Calculated properties

Formula & System & Method & Remark & Result & expt. \\
\hline
Ga-I & axes a < c < b & RPBE & - & cell length a 4.644 angstrom; lattice parameter b 7.840 angstrom; cell parameter along the c axis 4.640 angstrom & a = 4.52 Å (A11, 293 K, on the paper's own axes) \\
wurtzite GaN with Sc on 33.3% of the cation sites & stress-free, one quasi-random Ga32Sc16N48 cell & r²SCAN & - & cell length a 3.304 angstrom; cell parameter c 5.208 angstrom & - \\
polar orthorhombic (Pca21) HfO₂ with In on 3.12% of the cation sites and Nb on 3.12% of the cation sites & zero pressure, one Hf₃₀InNbO₆₄ SQS & PBEsol & not checked against measurements & cell length a 5.230 angstrom; lattice constant b 5.017 angstrom; cell parameter c 5.043 angstrom & - \\
wurtzite GaN co-doped with Mg (25% of cation sites) and Nb (12.5% of cation sites) & zero pressure, one Ga₃₀Mg₁₂Nb₆N₄₈ SQS & r2SCAN+rVV10 & not checked against measurements & cell length a 3.260 angstrom; cell parameter c 5.215 angstrom & - \\
polar orthorhombic (Pca21) Hf₀.₅Zr₀.₅O₂ with B on 6.25% of the cation sites and compensating vacancies on 1.56% of the O sites & zero pressure, one Hf₁₅Zr₁₅B₂O₆₃ SQS & HSE06 & not checked against measurements & cell length a 5.251 angstrom; lattice constant b 5.066 angstrom; cell parameter c 5.063 angstrom & - \\
wurtzite GaN with Mg on 8.33% of the cation sites and Ti on 8.33% of the cation sites & stress-free, one quasi-random Ga40Mg4Ti4N48 cell & PBEsol & not checked against measurements & cell length a 3.209 angstrom; cell parameter c 5.183 angstrom & - \\
Ruddlesden-Popper Sr₃Ti₂O₇ with Sr-site Ca substitution (x = 2/2 per formula unit) & lowest arrangement found, stress-free, space group Cc, the ideal Ruddlesden-Popper cell's axes a ≤ b & LDA & not checked against measurements & a-axis length 3.843 angstrom; lattice parameter b 3.843 angstrom; unit-cell edge length c 19.609 angstrom; volume per formula unit 144.79 Å3; mean bridging-anion bond angle between neighbouring octahedra 168.1 deg; largest cell-angle deviation Δθ_max from 90° 0.5 deg & - \\
polar orthorhombic (Pca21) Hf₀.₅Zr₀.₅O₂ with Tb on 12.5% of the cation sites and compensating vacancies on 3.12% of the O sites & zero pressure, one Hf₁₄Zr₁₄Tb₄O₆₂ SQS & r2SCAN+rVV10 & not checked against measurements & cell length a 5.263 angstrom; lattice constant b 5.084 angstrom; cell parameter c 5.133 angstrom & - \\